Calculated properties

r2SCAN predicts that a hafnium-for-indium substitution (site 2 of 3) in In3ZnAsSe4 [P1] (1 out of 12) (remark: doubtful: the moment doesn't fit the electron count, so bands are partly filled on this k-mesh) has a net spin magnetisation per cell of 0.889 μB and a highest spin moment of any atom of 0.326 μB.
vdW-DF2 gives the (110) surface of PdAgZn2 [P4/mmm] (6.0 Å film) (remark: doubtful) a DOS near E_F (about ±0.2 eV) of 0.384 states/eV per atom.
r2SCAN predicts that neutral interstitial hydrogen in Zn3Se2Te [C222] (24 atoms per supercell) has a maximum atomic displacement in the host lattice of 0.346 Å.
r2SCAN+SOC gives a phosphorus-for-antimony substitution (next to 1 Al, 2 Ga and 1 In) in AlGa4InSb6 [P2] (1 out of 24) (remark: doubtful: it includes the strain energy of another functional's geometry) a ΔE_sub of -0.29 eV.
r2SCAN gives AlIn2P2As [Cm] a lattice parameter a of 15.30 Å, a b lattice parameter of 4.097 Å and a lattice parameter c of 9.789 Å.
r2SCAN predicts that As substituting for Te (site 2 of 5) in Cd3Hg2Te5 [Cm] (1 in 15) has a lattice parameter a of 15.31 Å, a b lattice parameter of 4.623 Å, a lattice parameter c of 11.29 Å, an average distance from the dopant site to its 4 nearest neighbors of 2.587 Å and a change in average atomic volume of -1.762 %.
MACE-MPA-0 (machine-learned potential) predicts that Ti3ZrLu4O14 [R-3m] has a polycrystalline shear modulus in the Voigt-Reuss-Hill approximation of 96.76 GPa, a Young's modulus E in the Hill approximation of 247.6 GPa, a highest Gamma-point phonon wavenumber of the calculated cell of 787.0 cm⁻¹, a Poisson's ratio (Voigt–Reuss–Hill average) of 0.279, an isotropic aggregate V_P of 6.552 km s⁻¹ and an aggregate shear-wave velocity V_S of 3.626 km s⁻¹.
HSE06 predicts that the MoCs2OCl5 (100) surface [I4mm] (10.7 Å thin film) has a highest spin moment of any atom of 0.485 μB.
optB88-vdW predicts that Cl substituting for Se (next to 3 Nb) in NbMo3S4Se4 [P-6m2] (1 in 16) has a DOS near E_F (about ±0.4 eV) of 0.181 states/eV per atom.
PBEsol predicts that the Ag8Y3 (110) surface [C2/m] (7.6 Å thin film) (remark: doubtful: the cells may differ in a second way, such as a distortion that only some of them made, so their differences needn't come from the stated change) has an E_vac − E_F of 3.88 eV.
HSE06 predicts that the Cd5MgTe6 (010) surface [Cm] (20.6 Å thin film) has an IP of 5.89 eV.
PBEsol gives the (010) surface of In2PSb [Cm] (4.4 Å film) a surface energy of 0.42 J/m^2.
PBEsol gives a selenium-for-oxygen substitution (site 2 of 3) in Ba6O5F [C2/m] (1 out of 15) a DOS near E_F (about ±0.4 eV) of 0.189 states/eV per atom.
r2SCAN gives the BiSnSc4N2 (11-20) surface [P-6m2] (8.3 Å thin film) an E_vac − E_F of 3.49 eV.
GFN1-xTB (tight binding) gives Ni substituting for Ge (site 2 of 2) in 4H-Ge [P63/mmc] (1 in 32) a computed energy gap between occupied and unoccupied states of 0.000 eV.
SCAN gives a tantalum-for-hafnium substitution (next to 3 S and 3 Se) in Hf2SSe3 [P3m1] (1 out of 8) a computed energy gap between occupied and unoccupied states of 0.000 eV.
r2SCAN predicts that the Heusler InAg2Er (110) surface (4.9 Å thin film) has a DOS near E_F (about ±0.2 eV) of 1.048 states/eV per atom, a near-E_F spin polarization of -62.78 % and a highest spin moment of any atom of 2.629 μB.
r2SCAN gives a titanium-for-gadolinium substitution in A-type gadolinium oxide (1 out of 12) (remark: doubtful: it includes the strain energy of another functional's geometry) a ΔE_sub of 2.66 eV.
r2SCAN predicts that ZrNbVGe6 [P2] has a density ρ of 7.620 g/cc, an average nearest-neighbor distance of 2.638 Å, a lattice parameter a of 4.960 Å, a b lattice parameter of 6.793 Å, a lattice parameter c of 4.988 Å and an angle β between the conventional lattice vectors a and c of 119.6 deg.
HSE06 predicts that the Ga2IrCr (110) surface [Fm-3m] (10.7 Å thin film) has a DOS near E_F (about ±0.2 eV) of 0.253 states/eV per atom, a near-E_F spin polarization of -1.16 % and a highest spin moment of any atom of 3.750 μB.
r2SCAN predicts that a neutral missing carbon atom in ZnTi3CN [P-3m1] (supercell size: 48 atoms, reference: pure elements) has a formation energy of 2.65 eV.
r2SCAN gives a barium-for-strontium substitution in Cu2SrB2O6 [I4/mcm] (1 out of 4) (remark: not the ground state) a ΔE_sub of 0.20 eV.
BEEF-vdW gives a (100)-cut slab of Ni4Pd4Rh (about 8 Å thick, orientation given in the ordered crystal's axes, with platinum in place of the outermost nickel) a DOS near E_F (about ±0.2 eV) of 1.500 states/eV per atom, a near-E_F spin polarization of -37.50 % and a highest spin moment of any atom of 0.960 μB.
optB88-vdW gives TaSi [Pnma] a DOS near E_F (about ±0.4 eV) of 0.538 states/eV per atom.